Calculated properties

1. Ir₂Ga (space group No. 10): r2SCAN L* 81, a* coordinate in CIELAB color space 1, CIE b* 4, chroma (C*ab) 4
2. face-centered cubic Sm: r2SCAN L* 81, a* coordinate in CIELAB color space 1, CIE b* 2, chroma (C*ab) 3
3. BaPd₂Sb₂ (space group No. 129): r2SCAN L* 71, a* coordinate in CIELAB color space 14, CIE b* 21, chroma (C*ab) 25
4. Zr₄C₂O (space group No. 12): r2SCAN L* 72, a* coordinate in CIELAB color space 4, CIE b* 6, chroma (C*ab) 7